Au2Ag4NaRbS4 (space group C2/m) by mTASK → electron effective mass 0.57 m_0
Pb6CdS7 (space group I4/mmm) by PBEsol → electron effective mass 0.29 m_0
InLaF6 (space group Fm-3m) by BEEF-vdW → electron effective mass 0.83 m_0
InKS2 (space group R3m) by SCAN (remark: doubtful) → electron effective mass 0.24 m_0
RhNbSi (space group F-43m) by LMBJ → electron effective mass 0.18 m_0
AlLuB2O6 (space group R-3) by PBEsol → electron effective mass 1.33 m_0
Li5PS (space group P4/mmm) by PBEsol+D3(BJ) → electron effective mass 0.52 m_0
CdNa2Cl2Br2 (space group I4/mmm) by HSE06 → electron effective mass 0.40 m_0
Sr4O2SBr2 (space group C2/m) by r²SCAN → electron effective mass 0.38 m_0
Rb3CsBr3I (space group Amm2) by WC → electron effective mass 0.37 m_0
Ga4AlAs3N2 (space group C2) by HSE06 → electron effective mass 0.11 m_0
CuCsS (space group Cmcm) by r²SCAN (remark: doubtful: two programs disagree under PBEsol) → electron effective mass 0.55 m_0
AlBiO2S (space group P4mm) by r2SCAN+D3(BJ) → electron effective mass 0.40 m_0
Na3ScO3 (space group Pm-3m) by HSE06 → electron effective mass 0.45 m_0
Ag2PbSe2 (space group P-3m1) by r²SCAN → electron effective mass 0.15 m_0
In4ZnP4Se (space group R3m) by WC → electron effective mass 0.06 m_0
Bi2CaO6 (space group P-31m) by LDA → electron effective mass 0.32 m_0
Bi3Cs3Te2SSe3 (space group Cm) by PBEsol+D3 → electron effective mass 0.17 m_0
MgRbP (space group P4/nmm) by BLYP → electron effective mass 0.16 m_0
LiCrSe2 (space group R3m) by HSE06 → electron effective mass 0.57 m_0
AgLi2AsS4 (space group I-42m) by LDA → electron effective mass 0.44 m_0
SnCdAg2STe3 (space group Cm) by r2SCAN+rVV10 (remark: doubtful: the gap is so narrow that the bands may be inverted) → electron effective mass 0.07 m_0
TiAg2Na2Se4 (space group C222) by r²SCAN → electron effective mass 1.25 m_0
GaAlS3 (space group Cc) by LDA+SOC → electron effective mass 0.30 m_0
Na2RbLiSe2 (space group P4mm) by r²SCAN → electron effective mass 0.29 m_0
ZnCdCaTe2Se (space group C2) by r2SCAN+rVV10 → electron effective mass 0.17 m_0
ZnBeSi2Sb4 (space group I-4) by AK13 → electron effective mass 0.27 m_0
Sn2ZrHfS8 (space group Cm) by rVV10 (remark: doubtful) → electron effective mass 0.59 m_0
Sr2OBrI (space group C2/m) by r²SCAN → electron effective mass 0.36 m_0
Mo2YLaN6 (space group Amm2) by rVV10 → electron effective mass 1.17 m_0
AlInSc3N5 (space group Imm2) by TASK (remark: doubtful) → electron effective mass 0.44 m_0
Al2AsSb (space group Pmn21) by WC → electron effective mass 0.34 m_0